Simulation summary

[MACE-MPA-0 (machine-learned potential)] scandium barium copper oxide Sc2Ba2CuO6 [I4/mmm, tetragonal]: lowest zone-centre optic mode frequency (negative when imaginary) = -270.3 1/cm
[RPBE] cobalt nickel carbide Co3NiC2 [Pm, monoclinic]: enthalpy of formation = 0.11 eV atom⁻¹